First-principles data

| Formula | Symmetry | System | Method | Remark | Result | experiment |
|---|---|---|---|---|---|---|
| Cd₃Se₃TeZn | Pmm2, No. 25 | - | DFT (r2SCAN) | - | calculated maximum gap around the Fermi energy 0.926 eV; calculated E_gap (HOMO-LUMO) 0.926 eV | - |
| AlAu₄Mg₂Sr | R-3m, No. 166 | - | DFT (PBEsol) | - | DOS near EF (about ±0.2 eV) 0.396 states/eV per atom | - |
| CaO₆Ru₂(11-20) slab | P-31m, No. 162 | slab thickness = 7.8 Å | MACE-MPA-0 (machine-learned potential) | - | surface energy σ 0.64 J/m² | - |
| Al₆As₃PSb₂ | P3m1, No. 156 | - | hybrid DFT (HSE06) | - | calculated maximum gap around the Fermi energy 1.160 eV; calculated E_gap (HOMO-LUMO) 1.160 eV | - |
| AgAuCa₆ | I4/mmm, No. 139 | neutral Arᵢ center, 32-atom simulation cell | HISS | - | DOS near EF (about ±0.4 eV) 0.665 states/eV per atom | - |
| Al₂O₉SnSr₃ | P-3m1, No. 164 | - | DFT (PBEsol) | - | modulus of rigidity (Hill average) 86.32 GPa; VRH-averaged elastic modulus E 219.2 GPa; C11 272.0 GPa; C12 100.6 GPa; C13 103.7 GPa; C33 265.8 GPa | - |
| ClInO₄Sb₂ | P4/mmm, No. 123 | - | hybrid DFT (HSE06) | - | calculated VBM–CBM gap 1.89 eV | - |
| O₃SrTi | P2₁/m, No. 11 | - | SevenNet-l3i5 (machine-learned potential) | - | formation energy -3.13 eV atom⁻¹ | O3SrTi (Pm-3m): formation enthalpy -398.9 kcal/mol |
| La2Rh4AlGe3 | P-4m2 | neutral Ge vacancy (4-fold site), 30-atom cell | hybrid DFT (HSE06) | - | DOS near EF (about ±0.4 eV) 0.369 states/eV per atom | - |
| FeLa₂O₆Pd | R-3, No. 148 | Ni_Pd center, 1 of 4 replaced | DFT (PBEsol) | not the ground state; doubtful | ΔE_sub -1.28 eV | - |
| Ag₃Pt₂Y₃ | P-62m, No. 189 | - | WC | - | calculated VBM–CBM gap 0.00 eV | - |
| Br₄Cs₂Mg | I4/mmm, No. 139 | - | DFT (PBEsol) | - | ε(0) 7.6 | - |